Within r2SCAN, ZnNiOS (space group #186) is found to have a m_e* in the ab plane of 2.1 mₑ and an electron effective mass along [001] of 4.2 mₑ. Within r2SCAN, GdCuOS (space group P4/nmm) is found to have a m_e* in the ab plane of 0.34 mₑ and an electron effective mass along [001] of 0.62 mₑ. Within r2SCAN+rVV10, AlPSe4 (space group #15) is found to have an electron effective mass along [10−1] of 0.53 mₑ, an electron effective mass along a direction 2° from [101] of 1.0 mₑ and an electron effective mass along [010] of 1.3 mₑ. Within r2SCAN+rVV10, Cs3KZn2Cl8 (space group P-3m1) is found to have a m_e* in the ab plane of 0.44 mₑ and an electron effective mass along [001] of 0.42 mₑ. Within r2SCAN+U, iron aluminum tungsten oxide (FeAlW2O8) (space group #2) is found to have an electron effective mass along a direction 13° from [11−1] of 18 mₑ and an electron effective mass along a direction 27° from [1−11] of 25 mₑ. Within r2SCAN, Zn2Se3O8 (space group #15) is found to have an electron effective mass along [10−1] of 0.47 mₑ, an electron effective mass along [010] of 3.2 mₑ and an electron effective mass along a direction 5° from [101] of 15 mₑ. Within r2SCAN+rVV10, lithium lead bismuth telluride (LiPb2BiTe4) (space group #10) is found to have an electron effective mass along [010] of 0.077 mₑ, an electron effective mass along a direction 2° from [101] of 0.15 mₑ and an electron effective mass along a direction 2° from [10−1] of 0.44 mₑ. sodium protactinium tungsten oxide (NaPa2WO8) (space group #65) was studied in r2SCAN, where its electron effective mass along [010] equals 3.9 mₑ, its m_e*[100] equals 5.3 mₑ and its electron effective mass along [001] equals 44 mₑ. Within r2SCAN, yttrium tungsten oxide (Y2WO6) (space group #136) is found to have a m_e* in the ab plane of 3.4 mₑ and an electron effective mass along [001] of 1.2 mₑ. KBi3O4Br2 (space group #38) was studied in r2SCAN, where its m_e*[100] equals 0.39 mₑ, its electron effective mass along [010] equals 0.39 mₑ and its electron effective mass along [001] equals 11 mₑ. Within r2SCAN+rVV10, SbPO2F6 (space group #2) is found to have an electron effective mass along a direction 16° from [1−1−1] of 0.91 mₑ, an electron effective mass along a direction 22° from [11−1] of 1.0 mₑ and an electron effective mass along a direction 13° from [101] of 1.0 mₑ. Within r2SCAN+U, thallium cadmium uranium bromide (Tl2CdUBr8) (space group #10) is found to have an electron effective mass along a direction 21° from [10−1] of 7.7 mₑ, an electron effective mass along a direction 19° from [101] of 10 mₑ and an electron effective mass along [010] of 22 mₑ.